DFT results

Experiment gives InF3 (R-3c) a band gap of 8.2 eV. Calculations on cubic indium trifluoride (Pm-3m, no. 221) with r2SCAN yield an Eg (r2SCAN, no SOC) of 4.92 eV. Calculations on triclinic Cs2TiSe2S (P-1, no. 2) with r2SCAN yield an Eg (r2SCAN, no SOC) of 1.50 eV. Calculations on TlIrBr6 (C2/m) with r2SCAN yield an Eg (r2SCAN, no SOC) of 0.74 eV. Calculations on monoclinic Cs6AuH3F2 (C2/m, no. 12) with r2SCAN yield an Eg (r2SCAN, no SOC) of 2.46 eV. Calculations on Ba2SnSbP (P21/m) with r2SCAN yield an Eg (r2SCAN, no SOC) of 0.11 eV. With r2SCAN, we obtain for trigonal GeSb4Se7 (P-3m1, no. 164) an Eg (r2SCAN, no SOC) of 0.25 eV. Calculations on monoclinic Rb2NaTl3Br6 (C2/m, no. 12) with r2SCAN yield an Eg (r2SCAN, no SOC) of 3.56 eV. Calculations on Ca5Sn2P6 (Pbam) with r2SCAN yield an Eg (r2SCAN, no SOC) of 0.85 eV. With r2SCAN, we obtain for monoclinic CsPbVS4 (P21/m, no. 11) an Eg (r2SCAN, no SOC) of 1.82 eV. Calculations on orthorhombic molybdenum dioxydifluoride (Pmc21, no. 26) with r2SCAN yield an Eg (r2SCAN, no SOC) of 3.05 eV. With r2SCAN, we obtain for triclinic C10H10Br2HgN6O2 (P-1, no. 2) an Eg (r2SCAN, no SOC) of 2.29 eV. Calculations on orthorhombic FrAu2As (Cmcm, no. 63) with r2SCAN yield an Eg (r2SCAN, no SOC) of 1.03 eV. With r2SCAN, we obtain for orthorhombic SrZnF4 (Cmc21, no. 36) an Eg (r2SCAN, no SOC) of 5.14 eV. Calculations on monoclinic NaSrI2Br (P21/m, no. 11) with r2SCAN yield an Eg (r2SCAN, no SOC) of 4.42 eV. Calculations on hexagonal Mg2Sn3O8 (P63mc, no. 186) with r2SCAN yield an Eg (r2SCAN, no SOC) of 2.89 eV. Calculations on monoclinic CsIn5Br6 (C2/m, no. 12) with r2SCAN yield an Eg (r2SCAN, no SOC) of 1.75 eV.